First-principles data

## orthorhombic Ga₂ZnBaGe in Imm2, No. 44
r²SCAN results
average Ba Bader charge: 1.23 e
average Zn Bader charge: -0.03 e
average Ga Bader charge: -0.20 e
average Ge Bader charge: -0.80 e

## triclinic C₁₄H₁₆N₄O₄Sn in P-1, No. 2
r²SCAN+rVV10 results
volume: 9.7 Å³ per atom

## hexagonal ZnNb₄GeC₂ in P-6m2, No. 187
r²SCAN results
elastic constant C11: 292 GPa
elastic constant C12: 112 GPa
elastic constant C13: 142 GPa
elastic constant C33: 246 GPa
elastic constant C44: 125 GPa

## rhombohedral RuCa₃O₆ in R-3, No. 148
r²SCAN results
J_s: 0.17 T
degree of spin polarisation at the Fermi energy: 100 %

## tetragonal MoCuTeO₆ in P-42₁m, No. 113
r²SCAN+U+rVV10 results
electric field gradient V_zz at Cu: -25.5 ×10²¹ V/m²
electric field gradient asymmetry η at the copper nucleus: 0.00
size of the Cu NMR quadrupolar coupling C_Q: 136 MHz
position of the highest-frequency peak in the copper NQR spectrum: 67.9 MHz
electric field gradient V_zz at Mo: -7.71 ×10²¹ V/m²
electric field gradient asymmetry η at the molybdenum nucleus: 0.97

## tetragonal Rh₆FeNb in P4/mmm, No. 123
r²SCAN results
electronic density of states at the Fermi level N(E_F): 0.63 per eV per atom

## C22H38N2O6S2 in P-1
r²SCAN+rVV10 results
2p orbital population per N atom (occupied states): 3.6
centre of gravity of the occupied N 2p states with respect to the top of the valence band: -7.02 eV
3p orbital population per S atom (occupied states): 1.5
centre of gravity of the occupied S 3p states with respect to the top of the valence band: -6.59 eV

## monoclinic AgSr₂Sb₂ in C2/m, No. 12
r²SCAN+rVV10 results
electronic density of states at the Fermi level N(E_F): 0.042 per eV per atom

## orthorhombic ZrHf₂Sb in Cmcm, No. 63
r²SCAN results
electronic density of states at the Fermi level N(E_F): 0.51 per eV per atom

## tetragonal Ir₃Hf₂Yb in P4/mmm, No. 123
r²SCAN results
total DOS at the Fermi energy calculated with SOC: 1.11 per eV per atom

## monoclinic RuCoRbCl₆ in C2, No. 5
r²SCAN+U+rVV10 results
size of the Co NMR quadrupolar coupling C_Q: 82.2 MHz
position of the highest-frequency peak in the cobalt NQR spectrum: 17.5 MHz
electric field gradient V_zz at Ru: -18.7 ×10²¹ V/m²
electric field gradient asymmetry η at the ruthenium nucleus: 0.44
size of the Ru NMR quadrupolar coupling C_Q: 208 MHz
position of the highest-frequency peak in the ruthenium NQR spectrum: 60.3 MHz

## sarabauite CaSb₁₀O₁₀S₆
r²SCAN shifted to the HSE06 gap results
refractive index in the long-wavelength limit: 2.48
high-frequency dielectric constant ε_∞: 6.17
real part of the complex refractive index at 589 nm: 2.70
long-wavelength Δn: 0.115
birefringence at 589 nm: 0.196
direct-transition absorption onset at α = 1 × 10⁴ cm⁻¹: 2.56 eV

## triclinic C₃₀H₂₆N₁₂S₂ in P-1, No. 2
r²SCAN+rVV10 results
m_h* (10° from a): 3.1 m0
hole band mass in a direction inclined at 2° to [001]: 22 m0

## monoclinic Ta₂HfScC₄ in P2/m, No. 10
r²SCAN results
electric field gradient V_zz at Sc: 0.44 ×10²¹ V/m²
electric field gradient asymmetry η at the scandium nucleus: 0.28
size of the Sc NMR quadrupolar coupling C_Q: 2.32 MHz
position of the highest-frequency peak in the scandium NQR spectrum: 0.493 MHz
electric field gradient V_zz at Hf: 2.66 ×10²¹ V/m²
electric field gradient asymmetry η at the hafnium nucleus: 0.18

## YRh2Ga in R-3m
r²SCAN results
elastic constant C11: 250 GPa
elastic constant C12: 96.3 GPa
elastic constant C13: 108 GPa
elastic constant C33: 265 GPa
elastic constant C44: 47.6 GPa
elastic constant C14: 12.2 GPa

## monoclinic ordered AgGa₀.₂₅Al₀.₇₅ in C2/m, No. 12
r²SCAN results
electric field gradient V_zz at Ga: -3.46 ×10²¹ V/m²
electric field gradient asymmetry η at the gallium nucleus: 0.86
size of the Ga NMR quadrupolar coupling C_Q: 14.3 MHz
position of the highest-frequency peak in the gallium NQR spectrum: 7.99 MHz

## monoclinic C₁₁H₁₃CuNO₆ in P2₁, No. 4
r²SCAN+rVV10 results
electron effective mass for density of states calculations: 5.8 m0
CB effective density of states at 300 K: 3.5e+20 per cm³
E(next same-spin CB) − E(lowest CB): 0.00 eV
absolute energy difference between the majority- and minority-spin conduction band edges: 2.00 eV
effective mass of a hole (m*_h): 18 m0
effective hole mass for density of states calculations: 11 m0

## cubic ReSmRa₂O₆ in Fm-3m, No. 225
r²SCAN results
formation energy per atom: -2.81 eV/atom

## cubic C₈H₂₄Cl₆N₂Re in Fm-3m, No. 225
r²SCAN+rVV10 results
2p orbital population per N atom (occupied states): 2.3
centre of gravity of the occupied N 2p states with respect to the top of the valence band: -6.65 eV
1s orbital population per H atom (occupied states): 0.6
centre of gravity of the occupied H 1s states with respect to the top of the valence band: -5.71 eV
5d orbital population per Re atom (occupied states): 4.9
centre of gravity of the occupied Re 5d states with respect to the top of the valence band: -2.82 eV

## orthorhombic CaAs₃F₁₅ in P2₁2₁2₁, No. 19
HSE06 results
calculated smallest valence-to-conduction band separation at the same k-point: 7.20 eV
calculated E_gap with SO coupling: 7.19 eV

## monoclinic C₁₄H₁₈Cl₂N₂O₂Pd in P2₁/c, No. 14
r²SCAN+rVV10 results
distance between the nearest nitrogen and hydrogen atoms: 1.02 angstrom
distance between the nearest hydrogen and carbon atoms: 1.08 angstrom
distance between the nearest carbon and oxygen atoms: 1.36 angstrom
C–C nearest-neighbor distance: 1.38 angstrom
distance between the nearest nitrogen and palladium atoms: 2.06 angstrom
distance between the nearest hydrogen and chlorine atoms: 2.28 angstrom

## monoclinic IrRu₂ in Cm, No. 8
r²SCAN results
total DOS at the Fermi energy calculated with SOC: 0.79 per eV per atom
cohesive energy per atom with spin-orbit coupling (SOC): 6.25 eV/atom

## Fe6RhSi in P4/mmm
r²SCAN results
Fe–Fe nearest-neighbor distance: 2.49 angstrom
distance between the nearest iron and silicon atoms: 2.49 angstrom
distance between the nearest iron and rhodium atoms: 2.52 angstrom

## tetragonal PtNb₈ in I4/mmm, No. 139
r²SCAN results
average Nb Bader charge: 0.21 e
average Pt Bader charge: -1.71 e

## orthorhombic Au₆Cu₅Ni in Immm, No. 71
r²SCAN results
absorptive part of the interband relative permittivity at 3 eV: 7.8
absorptive part of the interband relative permittivity at 5 eV: 4.9

## Sc3Hf4N8 in C2/m
r²SCAN results
average QTAIM atomic volume of Sc: 8.8 Å3
average QTAIM atomic volume of Hf: 10.6 Å3
average QTAIM atomic volume of N: 14.1 Å3

## rhombohedral AgNaF₆ in R-3, No. 148
r²SCAN results
r²SCAN energy gap without spin-orbit interaction: 2.08 eV

## LiGaSi2O6 in C2/c
r²SCAN results
electric field gradient V_zz at Li: -0.095 ×10²¹ V/m²
electric field gradient asymmetry η at the lithium nucleus: 0.33
size of the Li NMR quadrupolar coupling C_Q: 0.092 MHz
position of the highest-frequency peak in the lithium NQR spectrum: 0.047 MHz
electric field gradient V_zz at Ga: -1.57 ×10²¹ V/m²
electric field gradient asymmetry η at the gallium nucleus: 0.40

## tetragonal CuRh₆Mn in P4/mmm, No. 123
r²SCAN results
average QTAIM atomic volume of Mn: 9.7 Å3
average QTAIM atomic volume of Rh: 14.6 Å3
average QTAIM atomic volume of Cu: 10.4 Å3

## tetragonal AgPd₉Mn₂ in P4/mmm, No. 123
r²SCAN results
PDOS(E_F) of manganese 3d orbitals per eV per atom of Mn: 0.15
PDOS(E_F) of palladium 4d orbitals per eV per atom of Pd: 0.94
PDOS(E_F) of silver 4d orbitals per eV per atom of Ag: 0.066

## KAc(NH2)4 in C2/c
r²SCAN results
2p orbital population per N atom (occupied states): 4.3
centre of gravity of the occupied N 2p states with respect to the top of the valence band: -2.69 eV
1s orbital population per H atom (occupied states): 0.4
centre of gravity of the occupied H 1s states with respect to the top of the valence band: -5.63 eV

## orthorhombic Sc₂AsSe in Pmmn, No. 59
r²SCAN results
3d orbital population per Sc atom (occupied states): 1.9
occupied Sc 3d band centre relative to E_F: -3.31 eV
4s orbital population per As atom (occupied states): 1.6
occupied As 4s band centre relative to E_F: -11.67 eV
4p orbital population per As atom (occupied states): 4.1
occupied As 4p band centre relative to E_F: -3.51 eV